When O in Cmme is calculated with PBEsol+D3, the directionally averaged hole effective mass (harmonic mean) is 2.289 m₀.
We ran r2SCAN meta-GGA on intermetallic SrNiCu4 in P-6m2 (cell parameters taken from SrPdCu4) and found that its mean nearest-neighbor separation is 2.626 Å and its ⟨d⟩ from the Ni site to its 6 NNs is 2.543 Å.
When intermetallic PtCd8 in I4/mmm is calculated with PET-OMAD-S (machine-learned potential), the softest optical mode frequency at q = 0 (negative if unstable) is 58.03 cm-1.
We ran PET-OMAD-S (machine-learned potential) on Ti4AuHgC2 (titanium gold mercury carbide) in P-6m2 and found that its incompressibility is 146 GPa.
We ran r2SCAN meta-GGA on Cd4SSe2Te in Pmm2 (at 2 gigapascals) (remark: doubtful) and found that its directionally averaged hole effective mass (harmonic mean) is 0.265 m₀.
We ran PBEsol+SOC on intermetallic Au2Ag2Ga in P4/mbm (-3% strain applied along the [110] axis) and found that its N(E) within ~0.2 eV of E_F is 0.332 states/eV per atom.
We ran SOGGA on Ag2BaSiSe2Te2 in Fmm2 (+1% strain applied along the [001] axis) and found that its volume is 27.5 A^3/atom.
We ran HSE06 hybrid DFT on Co2La2SiGeP2 in P21/m (spins antiparallel between neighbouring (010) planes) and found that its theoretical band-gap energy is 0.00 eV.
We ran DFT (PBEsol) on ZnAlPSe in R3m and found that its total (electronic + ionic) dielectric constant is 10.3.
We ran r2SCAN meta-GGA on Zr2VN3 in Immm (-0.5% uniaxial strain along [100]) and found that its N(E) within ~0.2 eV of E_F is 0.341 states/eV per atom, its spin polarization P close to the Fermi level is 29.66 % and its maximum atom-resolved spin moment is 1.918 μ_B.
When intermetallic Rh2Cu3Pt3 in C222 is calculated with PET-OMAD-S (machine-learned potential), the shear modulus (VRH average) is 76.16 GPa, the VRH-averaged elastic modulus E is 205.7 GPa, the ν (Hill average) is 0.351, the isotropic aggregate V_P is 4.664 km/s, the polycrystalline transverse sound velocity is 2.236 km/s and the Θ_D (elastic) is 315.3 K.
We ran HSE06 hybrid DFT on LaIr2GeSi in I4mm and found that its volume is 18.0 A^3/atom.
When SbCl5 in P63/mmc is calculated with DD-RSH-CAM, the theoretical direct band gap is 5.218 eV.
When HfWS3Se in R3m is calculated with DFT-LDA (remark: doubtful: it includes the strain energy of another functional's geometry), the ΔH_f is -1.14 eV per atom.
We ran r2SCAN meta-GGA on intermetallic Co2NiPd in P21/m and found that its volume is 11.9 A^3/atom.
We ran sX-LDA on AlIn2Se3 (aluminum indium selenide) in P1 (uniaxial [010] strain of +3.6%, laterally clamped) and found that its theoretical direct band gap is 1.143 eV.
We ran DFT (PBEsol) on R-phase FeBiO3 (remark: doubtful: two programs disagree under PBEsol) and found that its effective mass of electrons is 3.88 m₀.
We ran rVV10 on C7H3IN4 in P21 and found that its directionally averaged hole effective mass (harmonic mean) is 2.004 m₀.
We ran HSE06 hybrid DFT on CsRbK4Cl6 (cesium rubidium potassium chloride) in C2/m and found that its ΔH_f is -2.05 eV per atom.
When AlNbO4 (aluminum niobium oxide) in P21212 (ε_biax = +1% in the (100) plane) is calculated with evGW0@r²SCAN, the theoretical band-gap energy is 4.09 eV.
We ran MACE-MPA-0 (machine-learned potential) on RbCuCoTe2 (rubidium copper cobalt telluride) in I-4m2 (remark: without LO-TO splitting) and found that its highest optical phonon frequency at Γ is 156 cm-1.
We ran r2SCAN meta-GGA on intermetallic MgZrPd2 in P4/mmm and found that its density is 7.809 g/cm3, its mean nearest-neighbor separation is 2.824 Å, its lattice constant a is 3.232 Å, its lattice parameter c is 6.683 Å and its shortest distance between palladium and a neighbouring atom is 2.818 Å.
We ran SCAN on Al3GaAsSb3 in P3m1 and found that its N(E) within ~0.2 eV of E_F is 0.025 states/eV per atom.
When Ti3Co5Al4 in Pmm2 (+1.5% biaxial strain in the (010) plane) is calculated with TASK (remark: doubtful), the net magnetic moment μ is 0.16 μ_B/atom.